DFT results

pristine AlN(10-10), Si atom (bonded to 3 H and N, and to N of the surface) of intact adsorbed SiH3(NMe2), surface concentration Γ = 1.08 nm⁻² / PBEsol ΔSCF on r2SCAN+rVV10 geometries (remark: its lab check passed, but had no case like this; at best metastable, as a reacted form is lower) / Si 2p3/2 binding energy (referenced to the vacuum level of the adsorbate-free surface, calibrated to one measured line): 106.06 eV
bare (010) surface of NiSi (space group Pnma, b < a and b < c), Si atom (bonded to 2 Cl, and to 2 Si of the surface) of intact adsorbed SiCl2, surface concentration Γ = 0.89 nm⁻² / r2SCAN ΔSCF on r2SCAN+rVV10 geometries (remark: its lab check passed, but had no case like this; the thin slab distorts; the surface is metastable, as it has a lower form; at best metastable, as a reacted form is lower) / Si 2p3/2 core-level binding energy (CLBE, Fermi-level reference, aligned to one measured peak): 100.73 eV / Si 2p3/2 core-level shift with respect to the substrate line: 1.16 eV / initial-state contribution to the substrate-referenced silicon 2p3/2 binding-energy shift: 0.80 eV / Si 2p3/2 final-state shift vs. the substrate line: 0.36 eV